At the PBEsol on HSE06 bands+SOC level, ordered Ge0.25Si0.75 (P3m1) (-1.2% biaxial strain in the (0001) plane) (remark: doubtful) shows a μn (directional avg., T = 300 K) of 531.9 cm²/Vs, a mean mobility of electrons parallel to the strained plane at room temperature of 625.1 cm²/Vs, a μe,⊥(300 K) along the strain-plane normal of 345.3 cm²/Vs, a hole mobility at room temperature averaged over x, y and z of 4190 cm²/Vs, an in-plane averaged hole mobility μh (strained plane, T = 300 K) of 5247 cm²/Vs and a hole drift mobility perpendicular to the plane of strain (T = 300 K) of 2076 cm²/Vs.

At the DFT-PBEsol level, Ba2AuInO4 (P4/mmm) shows a mean atomic volume of 18.2 A^3/atom.